DFT results

Task: estimate the HSE06 on r²SCAN geometries result for an O atom (bonded to 1 Ga and 2 Zn at 1.84 to 1.95 Å) in a-GaZnO (Ga:Zn = 1:5) (quenched, defect-free, sample ID 4) (remark: such values missed their lab check; a learned potential made the glass).
Answer: quadrupole coupling C_Q of ¹⁷O 5.45 MHz

Task: estimate the r²SCAN on HSE06 geometries result for the Fᵢ–N_{O} complex in m-zirconium dioxide (charge -1, spin 1/2, on the O site with 3 Zr at a mean 2.09 Å, about C1 symmetry, nucleus: N with 3 Zr at 2.12 to 2.18 Å and 1 F at 2.16 Å, part of the defect and with the most spin) (remark: this charge is never the stable one; in a test radical the isotropic part was over 25% off the all-electron value).
Answer: isotropic ¹⁴N hyperfine coupling a 49.1 MHz and axial ¹⁴N hyperfine coupling b (A∥ = a + 2b) 37.4 MHz

Task: estimate the r²SCAN+rVV10 result for a top La atom (originally bonded to 8 Cl) carrying 1 Br (the surface has 1 Cl fewer) on (101̄0) surface of LaCl₃ (1.96 nm² slab cell).
Answer: Bader charge of the La atom 2.13 e, outward displacement of the La atom 0.01 Å, length of the La atom's shortest bond to the surface 2.87 Å and number of the La atom's remaining bonds to the surface 7

Q: What does r²SCAN on HSE06 geometries give for the N_{O}–Li_{Ga} complex in β-gallium(III) oxide (charge +2, spin 1/2, on the Ga site with 4 O at a mean 1.84 Å and the O site with 3 Ga at a mean 1.87 Å, about C1 symmetry, nucleus: Li with 4 O at 1.73 to 2.12 Å, 1 N at 2.15 Å and 1 Ga at 2.42 Å, part of the defect, 2.15 Å from the atom with the most spin)?
A: The isotropic ⁷Li hyperfine coupling a is -6.76 MHz, the axial ⁷Li hyperfine coupling b (A∥ = a + 2b) is 2.24 MHz, the quadrupole coupling eQVzz/h of ⁷Li is 0.23 MHz and the net spin on the atom (in its Voronoi cell) is 0.018 electrons.

Task: estimate the r²SCAN+rVV10 result for the ligand transfer F* + Htfac → tfac* + HF (tfac = trifluoroacetylacetonate), which hands tfac to a top Si atom (originally bonded to 3 O and 1 F) on crystalline SiO₂ in the α-cristobalite form, (101) face, with 4.9 F atoms/nm² (1.63 nm² slab cell).
Answer: O-Si distance at the transition state (a bond that the reaction forms) 1.69 Å, H-F distance at the transition state (a bond that the reaction forms) 1.11 Å, H-O distance at the transition state (a bond that the reaction breaks) 1.23 Å, F-Si distance at the transition state (a bond that the reaction breaks) 2.14 Å and lower bound on the transition state's imaginary frequency 132 cm-1

Task: estimate the DFT (r2SCAN) result for cubic ZnS (F-43m) containing 4.0×10²⁰ cm⁻³ substitutional Al on Zn sites (1.56% site fraction) (periodic neutral impurities, r2SCAN lattice of the undoped host, spin-orbit coupling neglected) (remark: the same calculation in HSE06 missed its lab check).
Answer: theoretical change in the band gap (undoped host with as many electrons in jellium) -0.009 eV, rise of the absorption edge (undoped host with as many electrons in jellium) 0.786 eV, optical effective mass (undoped host with as many electrons in jellium) 0.359 m_e and unscreened plasma energy (undoped host with as many electrons in jellium) 1.24 eV

Q: What does hybrid DFT (HSE06) give for the Sn_{Hf}–S_{O} complex in monoclinic hafnia (space group P2₁/c, monoclinic) (charge -1, spin 1/2, on the O site with 3 Hf at a mean 2.08 Å, about C1 symmetry, nucleus: O with 2 Hf at 2.01 to 2.09 Å and 1 Sn at 2.04 Å, 2.04 Å from the atom with the most spin) (remark: this charge is never the stable one)?
A: The principal ¹⁷O hyperfine value (smallest in size) is -35.9 MHz, the principal ¹⁷O hyperfine value (middle in size) is -36.0 MHz, the principal ¹⁷O hyperfine value (largest in size) is -54.9 MHz and the core-polarization part of the isotropic ¹⁷O hyperfine coupling is 4.44 MHz.

Task: estimate the PBEsol (partly with r²SCAN force constants) + T-matrix and Boltzmann transport result for Ni_{Al} in aluminum nitride (AlN) (1 × 10²⁰ cm⁻³ defects in the -2 charge state, 1 unpaired electron each, excluding scattering by free carriers) (remark: the same calculation in r2SCAN missed its lab check on dopants that give free carriers; leaves out scattering by the defect's spin or reorientation; sensitive to a small gap between the defect's levels).
Answer: mean phonon-defect scattering rate from the mass change alone (2 THz) 0.21 ns⁻¹, mean phonon-defect scattering rate from the mass change alone (3 THz) 1.3 ns⁻¹, mean phonon-defect scattering rate from the mass change alone (4 THz) 6.0 ns⁻¹, mean phonon-defect scattering rate from the mass change alone (6 THz) 86 ns⁻¹, mean phonon-defect scattering rate from the mass change alone (8 THz) 50 ns⁻¹ and mean phonon-defect scattering rate from the mass change alone (12 THz) 40 ns⁻¹

Task: estimate the rev-vdW-DF2 result for P (space group Cmce) (black-phosphorus-type structure, axes a < c < b, in tension along [010], other stresses relaxed) (remark: not checked against measurements; in r2SCAN+rVV10 an instability sets in before the peak).
Answer: engineering tensile strain at the peak stress 11.2 %

Q: What does r²SCAN+rVV10 give for WSe2 (space group P63/mmc) (2H polytype, in tension along [10-10], other stresses relaxed)?
A: The gap between the layers (at 27.5% tensile strain) is 3.155 Å, the gap between the layers (at 30% tensile strain) is 3.142 Å and the gap between the layers (at 32.5% tensile strain) is 3.143 Å.

Q: What does LAK on r²SCAN geometries give for an O atom (bonded to 1 Ga and 3 Zn; 2.92 Å from the defect) at an O vacancy holding one H (charge +1; as H on metal; the missing O was bonded to 2 Ga and 1 Zn; nearest metals Ga at 1.8 Å, Zn at 2.2 Å, Ga at 2.9 Å, Zn at 3.1 Å and Zn at 3.2 Å) in amorphous oxide with a metal composition of In:Ga:Zn = 1:1:2 (remark: such values missed their lab check; a learned potential made the glass; includes a lasting rearrangement of the glass; the sign means little, as η is near 1)?
A: The quadrupole coupling C_Q of ¹⁷O is 2.36 MHz.

Task: estimate the r²SCAN+rVV10 result for a C atom (bonded to 3 H and C; C-C 1.54 Å; one of 3 alike) of intact adsorbed W(NtBu)2(NMe2)2 on bare (0001) face of beta-Si₃N₄ (0.67 nm⁻² coverage) (remark: the surface is metastable, as it has a lower form; partly dissociated, with a bond stretched by over 18%).
Answer: bond length C-H 1.09 Å and height above the adsorbate-free surface's top heavy atom 4.6 Å

Q: What does hybrid DFT (HSE06) give for an adsorbed titanium atom on freestanding single-layer MoS₂ (2H phase) under a biaxial tensile strain of 2% (remark: not checked against measurements)?
A: The binding energy of the free neutral atom to the sheet (positive if bound) is 2.49 eV.

Q: What does hybrid DFT (HSE06) give for Mn_{Si} in zircon-type hafnium orthosilicate?
A: The distance from the Mn atom to its nearest neighbour, O (charge +2) is 1.61 Å, the displacement of the Mn atom from the lattice site (charge +2) is 0.00 Å, the distance from the Mn atom to its nearest neighbour, O (charge +1) is 1.66 Å, the displacement of the Mn atom from the lattice site (charge +1) is 0.00 Å, the distance from the Mn atom to its nearest neighbour, O (charge 0) is 1.73 Å and the displacement of the Mn atom from the lattice site (charge 0) is 0.00 Å.

Q: What does rev-vdW-DF2 give for the reaction Me-amd* → CH3NC(CH3)NCH2* + H* on Al-terminated Ni2Al3(10-11) (Me-amd: N,N'-dimethylacetamidinate) (remark: not checked against measurements)?
A: The reaction energy (each species adsorbed separately) is -0.20 eV.

Q: What does transition-state theory with Eckart tunneling on PW6B95-D3(BJ)//ωB97X-D3(BJ) give for the protonolysis reaction Hf(OH)₃Cl(g) + H₂O(g) → Hf(OH)₄(g) + HCl(g) (remark: the same calculation in ωB97M-V missed its lab check on rates)?
A: The log10 of the rate constant in cm³ molecule⁻¹ s⁻¹ (100 °C, high-pressure limit) is -17.1, the log10 of the rate constant in cm³ molecule⁻¹ s⁻¹ (200 °C, high-pressure limit) is -16.3, the log10 of the rate constant in cm³ molecule⁻¹ s⁻¹ (300 °C, high-pressure limit) is -15.7 and the log10 of the rate constant in cm³ molecule⁻¹ s⁻¹ (400 °C, high-pressure limit) is -15.3.